Computed values

| Compound | System | Theory | Remark | Result |
|---|---|---|---|---|
| amorphous InGaZnO4 (cooled at 270 K/ps) | Zn atom (bonded to 4 O; 3.86 Å from the defect) at an O vacancy (charge 0; the missing O was bonded to 2 In and 1 Ga; nearest metals In at 1.0 Å, In at 2.2 Å, Ga at 2.9 Å, Ga at 3.4 Å and Zn at 3.7 Å) | HSE06 on r2SCAN geometries | such values missed their lab check; a learned potential made the glass; the structure isn't a minimum in HSE06 | quadrupole coupling C_Q of ⁶⁷Zn -23.6 MHz |
| amorphous gallium zinc oxide with an atomic Ga:Zn ratio of 1:2 | Zn atom (bonded to 4 O; 3.38 Å from the defect) at interstitial H (charge -1; as a hydroxyl; nearest metals Ga at 2.3 Å, Zn at 2.3 Å, Zn at 2.4 Å, Zn at 2.6 Å and Zn at 2.7 Å) | LAK on r2SCAN geometries | such values missed their lab check; a learned potential made the glass; metals trap two of the electrons, and in HSE06 such forms are almost never as stable as charge +1; includes a lasting rearrangement of the glass | quadrupole coupling C_Q of ⁶⁷Zn -20.1 MHz |
| amorphous oxide with a metal composition of In:Ga:Zn = 1:1:4 | Zn atom (neighbours O at 1.85, 1.89 and 1.92 Å; nearest metal Zn at 2.77 Å; 2.44 Å from the defect) at an O vacancy (charge +2; the missing O was bonded to 1 In and 3 Zn; nearest metals Zn at 2.4 Å, Zn at 2.4 Å, Zn at 2.4 Å, In at 2.6 Å and Zn at 3.1 Å) | r2SCAN | such values missed their lab check; a learned potential made the glass; includes a lasting rearrangement of the glass | quadrupole coupling C_Q of ⁶⁷Zn 54.8 MHz; field-gradient asymmetry η 0.36 |
| amorphous In-Zn oxide (In:Zn = 1:3) | Zn atom (bonded to 4 O; 2.53 Å from the defect) at interstitial H (charge -1; as a hydroxyl; nearest metals Zn at 2.4 Å, Zn at 2.5 Å, Zn at 2.6 Å, Zn at 2.6 Å and Zn at 2.7 Å) | HSE06 on r2SCAN geometries | such values missed their lab check; a learned potential made the glass; it may ionize in a larger cell; metals trap two of the electrons, and in HSE06 such forms are almost never as stable as charge +1 | quadrupole coupling C_Q of ⁶⁷Zn -16.8 MHz |
| amorphous oxide with a metal composition of In:Ga:Zn = 1:1:2 | Zn atom (bonded to 4 O; 3.02 Å from the defect) at interstitial H (charge -1; as a hydroxyl; nearest metals Zn at 2.5 Å, In at 2.6 Å, Zn at 2.6 Å, Zn at 2.9 Å and Zn at 3.0 Å) | HSE06 on r2SCAN geometries | such values missed their lab check; a learned potential made the glass; it may ionize in a larger cell; metals trap two of the electrons, and in HSE06 such forms are almost never as stable as charge +1; includes a lasting rearrangement of the glass | quadrupole coupling C_Q of ⁶⁷Zn 26.9 MHz |
| amorphous oxide with a metal composition of In:Ga:Zn = 5:1:6 | Zn atom (bonded to 4 O at 1.91 to 1.97 Å), defect-free, quenched sample 2 | r2SCAN | such values missed their lab check; a learned potential made the glass | quadrupole coupling C_Q of ⁶⁷Zn -16.5 MHz; field-gradient asymmetry η 0.82 |
| amorphous gallium zinc oxide with an atomic Ga:Zn ratio of 1:5 | Zn atom (bonded to 3 O; 2.57 Å from the defect) at interstitial H (charge -1; as a hydroxyl; nearest metals Zn at 2.4 Å, Zn at 2.4 Å, Zn at 2.6 Å, Zn at 2.6 Å and Zn at 3.3 Å) | LAK on r2SCAN geometries | such values missed their lab check; a learned potential made the glass; it may ionize in a larger cell; metals trap two of the electrons, and in HSE06 such forms are almost never as stable as charge +1; includes a lasting rearrangement of the glass | quadrupole coupling C_Q of ⁶⁷Zn 56.1 MHz |
| amorphous oxide with a metal composition of In:Ga:Zn = 1:3:6 | Zn atom (bonded to 5 O; 3.19 Å from the defect) at interstitial H (charge -1; as H on metal; nearest metals Ga at 1.6 Å, Zn at 1.9 Å, Ga at 2.5 Å, Zn at 3.2 Å and Zn at 3.5 Å) | LAK on r2SCAN geometries | such values missed their lab check; a learned potential made the glass; usually not the lowest form at this charge | quadrupole coupling C_Q of ⁶⁷Zn -15.8 MHz |
| amorphous oxide with a metal composition of In:Ga:Zn = 2:2:1 | Zn atom (bonded to 4 O at 1.89 to 2.12 Å), defect-free, quenched sample 2 | LAK on r2SCAN geometries | such values missed their lab check; a learned potential made the glass; the sign means little, as η is near 1 | quadrupole coupling C_Q of ⁶⁷Zn -19.8 MHz |
| amorphous In-Ga-Zn oxide (In:Ga:Zn = 4:2:3) | Zn atom (bonded to 4 O; 3.39 Å from the defect) at an O vacancy holding one H (charge -1; as H on metal; the missing O was bonded to 1 In, 1 Ga and 2 Zn; nearest metals Zn at 1.6 Å, In at 2.0 Å, In at 2.2 Å, Zn at 2.3 Å and Ga at 3.0 Å) | LAK on r2SCAN geometries | such values missed their lab check; a learned potential made the glass; it may ionize in a larger cell; metals trap two of the electrons, and in HSE06 such forms are almost never as stable as charge +1; the sign means little, as η is near 1 | quadrupole coupling C_Q of ⁶⁷Zn -15.2 MHz |
| amorphous indium zinc oxide with an atomic In:Zn ratio of 1:2 | Zn atom (bonded to 4 O at 1.93 to 2.10 Å), defect-free, quenched sample 2 | r2SCAN with semicore states | such values missed their lab check; a learned potential made the glass; the sign means little, as η is near 1 | quadrupole coupling C_Q of ⁶⁷Zn -18.4 MHz |
| amorphous oxide with a metal composition of In:Ga:Zn = 2:1:1 | Zn atom (bonded to 3 O; to 4 O without the defect; 3.18 Å from the defect) at an O vacancy (charge +2; the missing O was bonded to 2 In and 1 Ga; nearest metals In at 2.2 Å, Ga at 2.9 Å, Zn at 3.2 Å, In at 3.4 Å and Ga at 3.8 Å) | HSE06 on r2SCAN geometries | such values missed their lab check; a learned potential made the glass | quadrupole coupling C_Q of ⁶⁷Zn 50.4 MHz |
| amorphous indium zinc oxide with an atomic In:Zn ratio of 1:5 | Zn atom (bonded to 4 O; 3.21 Å from the defect) at interstitial H (charge -1; as a hydroxyl; nearest metals Zn at 2.3 Å, Zn at 2.3 Å, Zn at 2.6 Å, Zn at 2.7 Å and Zn at 2.9 Å) | HSE06 on r2SCAN geometries | such values missed their lab check; a learned potential made the glass; it may ionize in a larger cell; metals trap two of the electrons, and in HSE06 such forms are almost never as stable as charge +1 | quadrupole coupling C_Q of ⁶⁷Zn 16.2 MHz |
| amorphous In-Ga-Zn oxide (In:Ga:Zn = 5:1:3) | Zn atom (bonded to 4 O; 3.91 Å from the defect) at interstitial H (charge -1; as H on metal; nearest metals In at 1.8 Å, In at 2.3 Å, In at 2.4 Å, Zn at 2.7 Å and In at 3.4 Å) | LAK on r2SCAN geometries | such values missed their lab check; a learned potential made the glass; usually not the lowest form at this charge; includes a lasting rearrangement of the glass | quadrupole coupling C_Q of ⁶⁷Zn 24.4 MHz |
| amorphous gallium zinc oxide with an atomic Ga:Zn ratio of 1:1 | Zn atom (neighbours O at 1.95, 2.00 and 2.21 Å; H at 1.58 Å; nearest metal Ga at 3.11 Å; 1.58 Å from the defect) at interstitial H (charge -1; as H on metal; nearest metals Zn at 1.6 Å, Ga at 2.2 Å, Ga at 2.4 Å, Ga at 2.9 Å and Ga at 3.0 Å) | HSE06 on r2SCAN geometries | such values missed their lab check; a learned potential made the glass; usually not the lowest form at this charge | quadrupole coupling C_Q of ⁶⁷Zn 30.0 MHz; field-gradient asymmetry η 0.85 |